HSE06 on r2SCAN geometries predicts that an H atom (of a hydroxyl; nearest O at 0.977 and 2.07 Å; its O has In at 2.07 Å (which has 6 O), In at 2.11 Å (6 O)) at an O vacancy holding two H (charge +2; as one H on metal and a hydroxyl; the missing O was bonded to 2 Ga and 2 Zn; nearest metals Ga at 1.8 Å, Ga at 1.9 Å, Zn at 2.6 Å, Zn at 3.4 Å and Zn at 3.6 Å) in InGaZnO4 (amorphous, low density, 5.24 g/cm³) (remark: such values missed their lab check, which had only other elements; a learned potential made the glass; includes a lasting rearrangement of the glass) has a ²H quadrupole coupling constant C_Q of 0.259 MHz and a ηQ of 0.08.